(110)-oriented SrCaSbI surface (P4/mmm), 16.5 Å thick film / PBE+D4 / VBM depth below vacuum: 3.44 eV
LiIrGa2 (I4/mmm), biaxially strained by +1.5% in the (001) plane / DFT (PBEsol) / length of lattice vector a: 4.330 Å / lattice constant c: 5.888 Å
Al2AsP (P-4m2), neutral O at an interstitial site (O_i), 32-atom supercell, elemental reference states / rSCAN (remark: doubtful: it includes the strain energy of another functional's geometry) / defect formation energy: -2.07 eV
Sn2Sb2SeTe4 (Cm) / DFT (PBE) (remark: doubtful: it includes the strain energy of another functional's geometry) / formation energy from the elements: -0.14 eV/atom